compound; symmetry; method; mean electron effective mass [electron masses]
thallium vanadium sulfide; I-43m; r2SCAN+rVV10; 2.00
CuFe2Rh3S8; R3m; DFT (r2SCAN); 2.10
Br4CuGa; P-42c; r2SCAN+rVV10; 0.43
Cr2O8Sr3; P1; r2SCAN+U; 7.50